At the LC-ωPBE-D3(BJ)/SMD//B3LYP-D4 level, the aqueous cleavage of the Si-Sn bond of SiH3-SnH3 (a cluster model of SiGeSn) by HF (3 further explicit waters, etchant at 1 mol/L, associative path) (remark: this method missed its lab check) shows a Gibbs free energy of the reactant complex relative to the separated reactants at 25 °C of 29.6 kJ mol⁻¹, a Gibbs free energy of the first transition state (Si-F bond formation and 2 H transfers) relative to the separated reactants at 25 °C of 74.3 kJ mol⁻¹, a ΔG(INT1, adduct) at 25 °C relative to separated reactants of 76.9 kJ mol⁻¹, a ΔG(IM2) relative to isolated reactants (bond cleaved, new group on central atom, T = 25 °C) of 83.0 kJ mol⁻¹, a ΔG‡ of TS3 (step with 2 H transfers) with respect to the separated reactants at 25 °C of 81.4 kJ mol⁻¹ and a ΔGPC relative to isolated reactants (T = 25 °C) of -31.0 kJ mol⁻¹.
At the r2SCAN-D4/SMD//B3LYP-D4 level, the aqueous oxidation of the Ge-Ge bond of GeH2(GeH3)-GeH3 (a cluster model of germanium) by H2O2 with HCl (+3 explicit H2O, [preassociated etchant] = 1 M, one-step oxidation) (remark: this method missed its lab check) shows a Gibbs free energy of the reactant complex relative to the separated reactants at 25 °C of 29.4 kJ mol⁻¹, a Gibbs energy of the transition state relative to the separated reactants (2 Ge-O bonds form, Ge-Ge breaks, O-O breaks and H transfer, 25 °C) of 102.6 kJ/mol and a ΔGPC relative to isolated reactants (T = 25 °C) of -330.0 kJ mol⁻¹.
According to ωB97M-V/C-PCM//B3LYP-D4, acid hydrolysis of the Si-O bond in SiF₃-OB(OH)₂ (a borosilicate glass cluster model) with H₃O⁺ in aqueous solution (with 3 extra explicit water molecules and 1 M etchant, via an associative route) (remark: this method missed its lab check; probably too high, as the hydronium must stay beside the bond) has a Gibbs free energy of the reactant complex relative to the separated reactants at 25 °C of 43.5 kJ mol⁻¹, a ΔG(INT1, adduct) at 25 °C relative to separated reactants of 51.0 kJ mol⁻¹, a G_rel(TS2) at 25 °C (Si–O bond making, isolated reactants = 0) of 80.5 kJ mol⁻¹, a Gibbs free energy of the second intermediate (adduct) relative to the separated reactants at 25 °C of 64.9 kJ mol⁻¹, a Gibbs free energy of the third intermediate (adduct) relative to the separated reactants at 25 °C of 62.8 kJ mol⁻¹ and a G(TS4) − G(separated reactants) for Si–O cleavage with H transfer at 25 °C of 78.0 kJ mol⁻¹.
According to r2SCAN-D4/SMD//B3LYP-D4, the aqueous cleavage of the B-F bond of [B(OH)2F-F]⁻ by water (helped by HF) (3 further explicit waters, etchant at 1 mol/L, dissociative path) (remark: this method missed its lab check) has a Gibbs free energy of the reactant complex relative to the separated reactants at 25 °C of 3.4 kJ mol⁻¹, a Gibbs energy of the first transition state relative to the separated reactants (B-F breaks and H transfer, 25 °C) of 44.2 kJ/mol, a G_INT − ΣG(isolated reactants) at 25 °C for the bond-broken intermediate with the vacated site unoccupied of 23.9 kJ mol⁻¹, a G_rel of the second TS (H transfer and B–O bond formation, 25 °C, zero at the isolated reactants) of 35.5 kJ mol⁻¹ and a ΔGPC relative to isolated reactants (T = 25 °C) of 22.6 kJ mol⁻¹.